1. NbVO$_5$ (No. 8), (010) face, film 5.6 angstroms in thickness: r²SCAN specific surface energy 0.60 J/m^2
2. Zr3C2N (P-31m): PBEsol density of states N(E) averaged over approximately E$_F$ ± 0.4 eV 0.324 states/eV per atom
3. BaCdPF (No. 129), (100) face, film 8.6 angstroms in thickness: BLYP computed direct band gap 1.362 eV
4. phosgenite-type Pb$_2$CO$_3$Br$_2$, Te replacing Br (Te$_{\mathrm{Br}}$) (13-fold site), on 1 of 8 sublattice sites: SCAN (remark: doubtful) net spin magnetic moment per cell 1 μB
5. ordered MnP$_{0.5}$As$_{0.5}$ (No. 26), (010) face, film 11.8 angstroms in thickness: AM05 density of states N(E) averaged over approximately E$_F$ ± 0.2 eV 0.632 states/eV per atom, spin polarisation in the vicinity of the Fermi level -4.91 %, largest local magnetic moment (spin contribution) 3.016 μB
6. CdHgZnTe$_3$ (No. 44), (010) face, film 9.2 angstroms in thickness: LDA electron affinity (EA) 4.39 eV
7. Hf2SSe3 (P3m1), Bi substituting for S, 1 in 4: PET-OMat-S+D3(BJ) (machine-learned potential) energy of substitution 3.51 eV
8. Sn2Ge2H, sheet: PBEsol vacuum work function 4.53 eV
9. BiSbSe3 (R3m): PET-OMAD-S+D3(BJ) (machine-learned potential) Hill-averaged shear modulus G$_H$ 24.38 GPa, VRH Young's modulus 62.80 GPa, elastic constant C$_{11}$ 81.51 GPa, elastic constant C$_{12}$ 27.39 GPa, elastic constant C$_{13}$ 39.28 GPa, elastic constant C$_{33}$ 69.60 GPa
10. ordered CdSe$_{0.25}$Te$_{0.75}$ (No. 8): PBE harmonic average of the effective mass of holes over crystal directions 0.145 m_0
11. ZrSnS$_2$Se$_2$, two-dimensional structure: PBE density of states N(E) averaged over approximately E$_F$ ± 0.4 eV 0.172 states/eV per atom
12. Fe$_2$O$_3$ (iron(III) oxide) (No. 167), (0001) face, film 8.8 angstroms in thickness: r²SCAN magnetic moment 0.96 μ_B/atom
13. InYAl$_2$N$_4$ (No. 111): PBE a 4.718 Å, c lattice constant 4.900 Å
14. Sr$_4$Zr$_2$SnPbO$_{12}$ (No. 83): SCAN electron band mass 0.39 m_0
15. TiVCu$_3$In$_3$ (No. 99): PBEsol a 4.252 Å, c lattice constant 7.066 Å
16. SnSi$_2$GeO$_8$ (No. 3): PBEsol one-third of the trace of the high-frequency dielectric tensor 4.071, zero-frequency electronic refractive index (directional average) 2.018